| compound | space group | system | functional | remark | γ_surf [J m-2] |
|---|---|---|---|---|---|
| tetragonal Al3Pt2Rh | P4/mmm, #123 | (110) slab, 8.2 Å thick layer | hybrid DFT (HSE06) | doubtful: it includes the strain energy of another functional's geometry | 1.49 |
| tetragonal Pd2HfSr | P4/mmm, #123 | (110) slab, 7.2 Å thick layer | DFT (r2SCAN) | - | 0.90 |
| tetragonal GaZnCa6 | I4/mmm, #139 | (100) slab, 5.2 Å thick layer | DFT (r2SCAN) | - | 0.57 |
| Y5SnS4 | I4/m | (001) surface, 11.2 Å film | HSE12s | doubtful: it includes the strain energy of another functional's geometry | 0.51 |
| orthorhombic In3As2Sb | Cmc21, #36 | (110) slab, 8.6 Å thick layer | DFT (r2SCAN) | - | 0.44 |
| rhombohedral AlPtLa2 | R3m, #160 | (11-20) slab, 9.1 Å thick layer | HSE12 | doubtful: it includes the strain energy of another functional's geometry | 1.10 |
| cubic Pt2ScY | Fm-3m, #225 | (110) slab, 9.5 Å thick layer | DFT (LDA) | doubtful: it includes the strain energy of another functional's geometry | 1.23 |
| cubic AlGaGe | F-43m, #216 | (110) slab, 4.4 Å thick layer | MACE-MPA-0 (machine-learned potential) | - | 0.52 |
| In3GaPSb3 | Cm | (010) surface, 11.1 Å film | hybrid DFT (HSE06) | doubtful: it includes the strain energy of another functional's geometry | 0.46 |
| monoclinic AuNb4 | C2/m, #12 | (001) slab, 21.7 Å thick layer | HSEsol | doubtful: it includes the strain energy of another functional's geometry | 2.48 |
| tetragonal Ga4YSr | I-4m2, #119 | (100) slab, 6.3 Å thick layer | MACE-MPA-0 (machine-learned potential) | - | 0.94 |
| LaBiO3 | Pnma | (100) surface, 9.7 Å film | MACE-MPA-0 (machine-learned potential) | - | 0.63 |
| IrAl3 | Cmcm | (001) surface, 12.7 Å film | PET-OMAD-S (machine-learned potential) | - | 1.91 |
| orthorhombic Ru6Nb5Ta | Immm, #71 | (010) slab, 10.3 Å thick layer | DFT (PBEsol) | - | 2.97 |
| PtNi3Si4 | P21/m | (010) surface, 3.4 Å film | DFT (r2SCAN) | - | 1.54 |
| tetragonal Ga3RhLa | I4mm, #107 | (100) slab, 4.3 Å thick layer | r2SCAN+SOC | doubtful: it includes the strain energy of another functional's geometry | 1.23 |
| C54 TiSi2 | Fddd | (110) surface, 8.2 Å film | hybrid DFT (HSE06) | doubtful: it includes the strain energy of another functional's geometry | 2.40 |
| monoclinic FeF2 | C2/m, #12 | (110) slab, 6.5 Å thick layer | hybrid DFT (HSE06) | not the ground state; doubtful: it includes the strain energy of another functional's geometry | 0.51 |
| NbPdSi | P-62m | (10-10) surface, 3.7 Å film | r2SCAN+rVV10 | - | 2.40 |
| rhombohedral AlInAg6 | R-3, #148 | (11-20) slab, 11.5 Å thick layer | hybrid DFT (HSE06) | doubtful: it includes the strain energy of another functional's geometry | 0.76 |
| HfFeIrGa | F-43m | (110) surface, 6.5 Å film | MS0 | doubtful: it includes the strain energy of another functional's geometry | 2.26 |
| tetragonal Zn2AgY3 | P4/mmm, #123 | (101) slab, 6.7 Å thick layer | MS-B86bl | doubtful: it includes the strain energy of another functional's geometry | 1.34 |
| orthorhombic Al2GaPSb2 | Imm2, #44 | (100) slab, 8.4 Å thick layer | vdW-DF2 | doubtful: it includes the strain energy of another functional's geometry | 0.53 |
| trigonal Ba3Se2Po | P-3m1, #164 | (10-10) slab, 16.4 Å thick layer | DFT (r2SCAN) | - | 0.81 |
| orthorhombic In2PtSc | Cmcm, #63 | (001) slab, 11.4 Å thick layer | hybrid DFT (HSE06) | doubtful: it includes the strain energy of another functional's geometry | 1.31 |
| orthorhombic Pd2MgAs | Pnma, #62 | (001) slab, 8.4 Å thick layer | DFT (PBEsol) | - | 1.09 |
| hexagonal AlCu11 | P-62m, #189 | (10-10) slab, 7.6 Å thick layer | EAM (force field) | - | 1.46 |
| Ti2Nb3N5 | C2/m | (010) surface, 6.5 Å film | DFT (PBEsol) | doubtful: the cell's symmetry or starting geometry may have kept it from a lower structure | 1.56 |
| tetragonal AlCuNi2 | I4/mmm, #139 | (100) slab, 3.7 Å thick layer | DFT (r2SCAN) | - | 2.22 |
| tetragonal CaRb2Cl2I2 | I4/mmm, #139 | (100) slab, 13.3 Å thick layer | PET-MAD-S 1.6 (machine-learned potential) | - | 0.21 |
| HfAgGe2 | P4/nmm | (100) surface, 3.8 Å film | DFT (r2SCAN) | - | 1.32 |
| ZrAlMoN3 | I4mm | (110) surface, 6.5 Å film | DFT (r2SCAN) | - | 1.40 |